First-principles data

[v2-sregTM] Co3PtCu3 (Imm2): net moment = 0.76 μB per atom